{"formula": "SiI + H → HI + Si, all adsorbed, on Si-terminated HfSi(210) (axes b < c < a)", "xc": "harmonic transition-state theory on rev-vdW-DF2", "remark": "this method missed its lab check on barriers; the path's real top is probably higher; only an estimate, as no saddle converged", "common logarithm of the rate constant of the forward reaction in s⁻¹ per site, at 200 °C and unit coverages": 1.1, "common logarithm of the rate constant of the forward reaction in s⁻¹ per site, at 300 °C and unit coverages": 3.2, "common logarithm of the rate constant of the forward reaction in s⁻¹ per site, at 400 °C and unit coverages": 4.7, "log10(k_rev/s⁻¹) at 300 °C, per site at unit coverages": 11.0}